Calculations on yttrium incorporated on the silicon sublattice in ZrSiO4 (zirconium silicate) (space group I4_1/amd, no. 141) (with the pure elements as reservoirs) with r2SCAN with HSE06 band edges (remark: not converged with the cell's size; not checked against measurements) yield a defect formation energy with EF halfway between the VBM and CBM of 2.91 eV and a preferred defect charge q with the electron chemical potential at mid-gap of -1 e.
With DD-PBE0 + transition-state theory with r2SCAN prefactors, we obtain for oxygen vacancy in amorphous In–Ga–Zn–O (In:Ga:Zn = 2:3:1) (mean over samples) (remark: a learned potential made the glass; not checked against measurements) a defect diffusivity at 100 °C in charge state +2, as log10(D in cm²/s) of -22.0, a defect diffusivity at 200 °C in charge state +2, as log10(D in cm²/s) of -17.7, a defect diffusivity at 300 °C in charge state +2, as log10(D in cm²/s) of -14.8 and a defect diffusivity at 400 °C in charge state +2, as log10(D in cm²/s) of -12.9.
With r2SCAN+rVV10, we obtain for an N atom (in C3H8HfN; bonded to 2 C and Hf) of the adsorbed product of the step O-H* + (O)2Hf(NEtMe)2* → (O)3Hf(NEtMe)* + HNEtMe (earlier: Hf(NEtMe)4 binds at O-H and loses NEtMe as HNEtMe, then the grafted group loses NEtMe as HNEtMe to another O-H) on amorphous SiO2 with 4.1 OH groups/nm² (coverage 0.69 per nm²) (remark: one small patch, and a learned potential made the glass; the surface is metastable, as it has a lower form; the product may have lower forms) a smallest bonded N–C distance of 1.45 Å, a largest bond length d(N–C) of 1.46 Å, a N–Hf bond length of 1.97 Å and a z − z(top heavy atom of the adsorbate-free surface) of 2.0 Å.
Calculations on the reaction Al(N(CH3)2)3* + Ti(CH3)Cl3* → Al(N(CH3)2)3Cl* + Ti(CH3)Cl2* on Al-terminated γ-TiAl(110) with harmonic transition-state theory on RPBE//rev-vdW-DF2 (remark: may include the slab's own magnetism) yield a common logarithm of the rate constant of the back reaction in s⁻¹ per site, at 300 °C and unit coverages of 6.6.
Calculations on the Langmuir–Hinshelwood step cyclo[CCHCH(O)CHCH](a) + O(a) → cyclo[CCCH(O)CHCH](a) + OH(a) over Mo(321) with optB88-vdW//rev-vdW-DF2 (remark: not checked against measurements) yield a ΔE_rxn (species adsorbed separately) of 0.00 eV.
Calculations on the H3PO4-promoted aqueous hydrolysis of the Si-Si bond of Si(SiH3)F2-SiH3 (Si cluster model) (3 further explicit waters, etchant at 1 mol/L, associative path) with LC-ωPBE-D3(BJ)/SMD//B3LYP-D4 (remark: this method missed its lab check) yield a free energy of the pre-reaction complex with respect to the isolated reactants at 25 °C of 15.1 kJ/mol, a G_rel of the Si–O bond-forming, H-transfer transition state TS1 (25 °C, zero at separated reactants) of 55.2 kJ/mol, a Gibbs energy of the addition intermediate at 25 °C measured from the isolated reactants of 36.6 kJ/mol, a G(TS2) − G(separated reactants) for Si–Si breaking with 2 H transfers at 25 °C of 98.8 kJ/mol and a Gibbs energy ΔG of the post-reactive complex relative to the reactants at infinite separation (25 °C) of -89.8 kJ/mol.
With r2SCAN meta-GGA, we obtain for an O vacancy with added F near the interface of amorphous SiO2 on amorphous InGaZnO4 (model 2) (5.7 Å into the amorphous SiO2 from interface 2) (remark: one site in one model; not checked against measurements) a ΔE of the passivation reaction with F2 molecules as reference, EF = midgap of a-InGaZnO4 (ΔE < 0 exothermic) of -5.10 eV and a reaction energy of passivation by HF with release of 1/2 H2, Fermi level at midgap of amorphous InGaZnO4 (negative = exothermic) of -2.29 eV.
Calculations on the reaction H(surface) + HI(g) → I(surface) + H2(g) on Si(100)-(2×1):H (one H on each dimer atom) with 0.8 H per nm² replaced by I (1.18 nm² cell) with rev-vdW-DF2//r2SCAN+rVV10 (remark: r2SCAN+rVV10 missed its lab check on metals) yield a mean differential reaction energy over the range from zero to this coverage of -0.96 eV.